DFT results

Crystal	Space group	Functional	Result
In4Bi3Sb	P-43m	PET-OMAD-S (machine-learned potential)	Voigt–Reuss–Hill shear modulus 16.56 GPa; polycrystalline Young's modulus (Hill) 43.43 GPa; highest phonon frequency at q = 0 for the cell used in the calculation 160.4 cm^-1; InSb–InBi mixing energy (F-43m endmembers as reference) 3.291 meV atom⁻¹; isotropic Poisson ratio (VRH) 0.311; isotropic aggregate V_P 2.988 km/s
calcium strontium gallium silicide CaSrGaSi	Amm2	PET-MAD-S 1.6 (machine-learned potential)	Voigt–Reuss–Hill shear modulus 30.39 GPa; polycrystalline Young's modulus (Hill) 73.07 GPa; isotropic Poisson ratio (VRH) 0.202; isotropic aggregate V_P 4.870 km/s; isotropic aggregate V_S 2.976 km/s; Debye temperature from elastic constants 325.0 K
HgZn3S2Te2	P3m1	Stillinger-Weber (force field)	Voigt–Reuss–Hill shear modulus 28.72 GPa; polycrystalline Young's modulus (Hill) 77.42 GPa; second-order elastic constant C11 140.8 GPa; second-order elastic constant C12 76.69 GPa; second-order elastic constant C13 57.58 GPa; second-order elastic constant C33 110.3 GPa
cobalt iron antimonide CoFeSb	P4/nmm	PET-OMat-S (machine-learned potential)	Voigt–Reuss–Hill shear modulus 32.26 GPa; polycrystalline Young's modulus (Hill) 86.88 GPa; second-order elastic constant C11 112.6 GPa; second-order elastic constant C12 66.05 GPa; second-order elastic constant C13 90.34 GPa; second-order elastic constant C33 173.9 GPa
intermetallic WCu4Al3	P4/mmm	EAM (force field)	Voigt–Reuss–Hill shear modulus 31.86 GPa; polycrystalline Young's modulus (Hill) 87.13 GPa; second-order elastic constant C11 162.4 GPa; second-order elastic constant C12 89.21 GPa; second-order elastic constant C13 103.7 GPa; second-order elastic constant C33 105.1 GPa
Al5P4Sb	R3m	PET-OMAD-S (machine-learned potential)	Voigt–Reuss–Hill shear modulus 35.88 GPa; polycrystalline Young's modulus (Hill) 92.74 GPa; second-order elastic constant C11 125.1 GPa; second-order elastic constant C12 53.16 GPa; second-order elastic constant C13 41.88 GPa; second-order elastic constant C33 146.7 GPa
Mg5S3SeTe	R3m	MACE-MPA-0 (machine-learned potential)	Voigt–Reuss–Hill shear modulus 16.00 GPa; polycrystalline Young's modulus (Hill) 43.32 GPa; second-order elastic constant C11 74.79 GPa; second-order elastic constant C12 37.10 GPa; second-order elastic constant C13 33.19 GPa; second-order elastic constant C33 87.12 GPa
intermetallic Ta2MoCu6Al3	Cmmm	MACE-MPA-0 (machine-learned potential)	Voigt–Reuss–Hill shear modulus 58.48 GPa; polycrystalline Young's modulus (Hill) 156.4 GPa; highest phonon frequency at q = 0 for the cell used in the calculation 309.1 cm^-1; TaCu2Al–MoCu2Al mixing energy (P4/mmm endmembers as reference) -21.55 meV atom⁻¹; isotropic Poisson ratio (VRH) 0.338; isotropic aggregate V_P 5.037 km/s
MgAs3P	Pc	PET-MAD-S 1.6+D3(BJ) (machine-learned potential)	Voigt–Reuss–Hill shear modulus 34.40 GPa; polycrystalline Young's modulus (Hill) 84.20 GPa; highest phonon frequency at q = 0 for the cell used in the calculation 361.2 cm^-1; MgP4–MgAs4 mixing energy (P21/c endmembers as reference) 16.42 meV atom⁻¹; isotropic Poisson ratio (VRH) 0.224; isotropic aggregate V_P 4.756 km/s
BaPtInSn2	Imm2	PET-MAD-S 1.6 (machine-learned potential)	Voigt–Reuss–Hill shear modulus 29.99 GPa; polycrystalline Young's modulus (Hill) 77.66 GPa; isotropic Poisson ratio (VRH) 0.295; isotropic aggregate V_P 3.497 km/s; isotropic aggregate V_S 1.887 km/s; Debye temperature from elastic constants 209.0 K
zirconium gallium nitride Zr2GaN	P63/mmc	PET-OMAD-S (machine-learned potential)	Voigt–Reuss–Hill shear modulus 81.30 GPa; polycrystalline Young's modulus (Hill) 204.2 GPa; second-order elastic constant C11 239.7 GPa; second-order elastic constant C12 82.97 GPa; second-order elastic constant C13 97.10 GPa; second-order elastic constant C33 220.8 GPa
tantalum vanadium molybdenum oxide TaV2MoO6	R3	SevenNet-l3i5 (machine-learned potential)	Voigt–Reuss–Hill shear modulus 54.64 GPa; polycrystalline Young's modulus (Hill) 145.3 GPa; second-order elastic constant C11 207.9 GPa; second-order elastic constant C12 103.2 GPa; second-order elastic constant C13 112.1 GPa; second-order elastic constant C33 207.9 GPa
trititanium tetranitride	R-3m	PET-OMAD-S (machine-learned potential)	Voigt–Reuss–Hill shear modulus 80.14 GPa; polycrystalline Young's modulus (Hill) 215.1 GPa; second-order elastic constant C11 413.1 GPa; second-order elastic constant C12 192.9 GPa; second-order elastic constant C13 143.8 GPa; second-order elastic constant C33 298.8 GPa
Hg6S3Se2Te	P31m	Stillinger-Weber (force field)	Voigt–Reuss–Hill shear modulus 20.19 GPa; polycrystalline Young's modulus (Hill) 54.22 GPa; second-order elastic constant C11 86.33 GPa; second-order elastic constant C12 45.69 GPa; second-order elastic constant C13 40.80 GPa; second-order elastic constant C33 89.61 GPa
calcium zinc oxide CaZn3O4	P-43m	PET-OMAD-S (machine-learned potential)	Voigt–Reuss–Hill shear modulus 28.12 GPa; polycrystalline Young's modulus (Hill) 78.35 GPa; second-order elastic constant C11 145.9 GPa; second-order elastic constant C12 110.6 GPa; second-order elastic constant C44 38.40 GPa; isotropic Poisson ratio (VRH) 0.393
InGaSSe	P63mc	rVV10	Voigt–Reuss–Hill shear modulus 14.73 GPa; polycrystalline Young's modulus (Hill) 37.97 GPa; second-order elastic constant C11 70.94 GPa; second-order elastic constant C12 21.66 GPa; second-order elastic constant C13 13.97 GPa
AlIn2Se2S2	C2/m	PET-OMat-S (machine-learned potential)	Voigt–Reuss–Hill shear modulus 28.72 GPa; polycrystalline Young's modulus (Hill) 71.56 GPa; highest phonon frequency at q = 0 for the cell used in the calculation 251.2 cm^-1; In3Se2S2–Al3Se2S2 mixing energy (C2/m endmembers as reference) 36.58 meV atom⁻¹; isotropic Poisson ratio (VRH) 0.246; isotropic aggregate V_P 4.145 km/s
Ba2Ag2AsP	P-6m2	DFT-PBEsol	Voigt–Reuss–Hill shear modulus 34.26 GPa; polycrystalline Young's modulus (Hill) 85.26 GPa; second-order elastic constant C11 121.2 GPa; second-order elastic constant C12 39.13 GPa; second-order elastic constant C13 31.29 GPa; second-order elastic constant C33 72.58 GPa
CsRbK2Cd4As4	C2/m	DFT-PBEsol	Voigt–Reuss–Hill shear modulus 17.21 GPa; polycrystalline Young's modulus (Hill) 42.81 GPa; highest phonon frequency at q = 0 for the cell used in the calculation 203.7 cm^-1; RbKCd2As2–CsKCd2As2 mixing energy (P-3m1 endmembers as reference) 2.205 meV atom⁻¹; isotropic Poisson ratio (VRH) 0.243; isotropic aggregate V_P 3.300 km/s
CsLiSnBr4Cl2	C2	MACE-MPA-0+D3(BJ) (machine-learned potential)	Voigt–Reuss–Hill shear modulus 4.65 GPa; polycrystalline Young's modulus (Hill) 12.17 GPa; highest phonon frequency at q = 0 for the cell used in the calculation 287.7 cm^-1; CsLiSnCl6–CsLiSnBr6 mixing energy (P312 endmembers as reference) -0.010 meV atom⁻¹; isotropic Poisson ratio (VRH) 0.310; isotropic aggregate V_P 2.227 km/s
aluminum indium nitride AlIn5N6	R3	DFT (r2SCAN)	Voigt–Reuss–Hill shear modulus 65.53 GPa; polycrystalline Young's modulus (Hill) 171.4 GPa; second-order elastic constant C11 244.7 GPa; second-order elastic constant C12 113.1 GPa; second-order elastic constant C13 93.78 GPa
sulvanite-type copper vanadium telluride	P-43m	DFT-PBEsol	Voigt–Reuss–Hill shear modulus 20.38 GPa; polycrystalline Young's modulus (Hill) 51.16 GPa; second-order elastic constant C11 62.88 GPa; second-order elastic constant C12 20.80 GPa; second-order elastic constant C44 19.95 GPa; isotropic Poisson ratio (VRH) 0.255
Zn5SeTe4	Imm2	PET-OMat-S (machine-learned potential)	Voigt–Reuss–Hill shear modulus 21.79 GPa; polycrystalline Young's modulus (Hill) 56.13 GPa; isotropic Poisson ratio (VRH) 0.288; isotropic aggregate V_P 3.690 km/s; isotropic aggregate V_S 2.014 km/s; Debye temperature from elastic constants 219.4 K
intermetallic HfZrCo4	F-43m	MACE-MPA-0 (machine-learned potential)	Voigt–Reuss–Hill shear modulus 47.38 GPa; polycrystalline Young's modulus (Hill) 130.4 GPa; second-order elastic constant C11 229.0 GPa; second-order elastic constant C12 147.8 GPa; second-order elastic constant C44 52.55 GPa; isotropic Poisson ratio (VRH) 0.376